Formula, Symmetry, Theory, Shear modulus [GPa], Young's modulus [GPa], Poisson ratio, Density [g/cm³], Hydrostatic bulk modulus [GPa], Universal anisotropy index
La2GaBi4, P-4m2, r2SCAN+rVV10, 23.5, 61.6, 0.31, 9.08, 52.2, 1.9
C₁₂H₁₂CoO₆, P2₁/c, r2SCAN+rVV10, 13.4, 35.2, 0.31, 1.79, 18.7, 7.1
MoSCl, F-43m, DFT (r2SCAN), 39.9, 99.4, 0.24, 4.67, 64.9, 0.25
Sr₄Ti₃NbO₁₂, Im-3m, r2SCAN+U, 114, 284, 0.25, 5.27, 187, 0.03